| crystal | symmetry | case | functional | remark | ab-plane electron-phonon resistivity at 300 K [μΩ cm] | phonon-limited electrical resistivity ρc at 300 K [μΩ cm] | λep | conduction-electron mean free path at 300 K [nm] |
|---|---|---|---|---|---|---|---|---|
| ZrInGa₂ | I-4m2, No. 119 | at the lattice parameters of ZrInAl₂ | r²SCAN | - | 13.47 | 14.12 | 0.276 | 12.58 |
| Ti₄CoP | I422, No. 97 | - | PBEsol | doubtful | 194.1 | 158.6 | 1.146 | 0.888 |
| BaCaZn2Ge2 | P-3m1 | - | PBEsol | doubtful | 70.13 | 303.3 | 0.338 | 9.931 |
| Ba₄ZnIn | P4/mmm, No. 123 | - | r²SCAN | - | 39.83 | 93.27 | 0.325 | 6.130 |
| Ti₆CuTe₂ | P-62m, No. 189 | - | r²SCAN | doubtful | 330.2 | 21.14 | 0.221 | 4.896 |
| Ti6GeSi2 | P-62m | - | PBEsol | - | 92.74 | 17.90 | 0.282 | 5.963 |
| WMo₄C₅ | P-6m2, No. 187 | - | r²SCAN | - | 8.489 | 12.30 | 0.178 | 22.24 |
| VTaMoRu | P4mm, No. 99 | - | r²SCAN | - | 11.46 | 12.30 | 0.217 | 17.86 |